Computed values

- Sc<sub>2</sub>ZrPd (No. 123): PET-OMAD-S (machine-learned potential) ΔH<sub>f</sub> -0.5 eV/atom
- SbSe<sub>2</sub> (No. 164): mBEEF (remark: doubtful: it includes the strain energy of another functional's geometry) ΔH<sub>f</sub> -0.1 eV/atom
- TiRu<sub>2</sub>Ni<sub>3</sub>Al<sub>4</sub> (No. 99): DFT (PBEsol) ΔH<sub>f</sub> -0.7 eV/atom
- C<sub>2</sub>H<sub>7</sub>N<sub>3</sub>Se<sub>2</sub> (No. 2): rVV10 ΔH<sub>f</sub> 0.0 eV/atom
- AlAsSiS (P3m1): r²SCAN+D3(BJ) ΔH<sub>f</sub> -0.6 eV/atom
- Zr<sub>4</sub>SnS<sub>7</sub>Se<sub>3</sub> (No. 156): PET-OMAD-S+D3(BJ) (machine-learned potential) ΔH<sub>f</sub> -1.4 eV/atom
- WGe<sub>2</sub> (No. 139): DFT-LDA (remark: doubtful: it includes the strain energy of another functional's geometry) ΔH<sub>f</sub> 0.0 eV/atom
- PdZnIn<sub>4</sub> (No. 123): DFT (PBEsol) ΔH<sub>f</sub> -0.2 eV/atom
- V7Cu (I4/mmm): MACE-MPA-0 (machine-learned potential) ΔH<sub>f</sub> 0.0 eV/atom
- Cu4Zr2Te5S (Cm): r2SCAN meta-GGA ΔH<sub>f</sub> -0.7 eV/atom
- Ge<sub>3</sub>Si<sub>2</sub>C<sub>3</sub> (No. 42): MACE-MPA-0 (machine-learned potential) ΔH<sub>f</sub> 0.3 eV/atom
- MgCuPI (Pmm2): DFT (PBEsol) ΔH<sub>f</sub> -0.3 eV/atom
- Al<sub>7</sub>As<sub>3</sub>P<sub>4</sub> (No. 160): HSE06 hybrid DFT (remark: doubtful: it includes the strain energy of another functional's geometry) ΔH<sub>f</sub> -0.7 eV/atom
- Ba<sub>2</sub>LuBiO<sub>6</sub> (No. 148): r2SCAN meta-GGA ΔH<sub>f</sub> -2.7 eV/atom
- MgNi<sub>5</sub> (No. 65): rVV10 ΔH<sub>f</sub> -0.1 eV/atom
- C10H7Br2NO3S (P-1): rVV10 ΔH<sub>f</sub> -0.3 eV/atom
- CaCoNiGe2 (P42/mmc): MACE-MPA-0 (machine-learned potential) ΔH<sub>f</sub> -0.5 eV/atom
- Fe<sub>14</sub>CoPd (No. 139): DFT (PBEsol) ΔH<sub>f</sub> 0.0 eV/atom
- CsScSSe (No. 160): DFT (PBEsol) ΔH<sub>f</sub> -1.7 eV/atom
- W<sub>2</sub>CoPd<sub>2</sub>Si<sub>4</sub> (No. 156): HSE06 hybrid DFT ΔH<sub>f</sub> 0.2 eV/atom
- TiMoS<sub>3</sub>Se (No. 160): optB88-vdW (remark: doubtful: it includes the strain energy of another functional's geometry) ΔH<sub>f</sub> -1.1 eV/atom
- Sc4TaCd5 (P4/mmm): MACE-MPA-0 (machine-learned potential) ΔH<sub>f</sub> -0.1 eV/atom
- Si<sub>7</sub>C (No. 6): r2SCAN meta-GGA ΔH<sub>f</sub> 0.2 eV/atom
- Ta2NbSe4 (Pm): PET-MAD-S 1.6 (machine-learned potential) ΔH<sub>f</sub> -0.9 eV/atom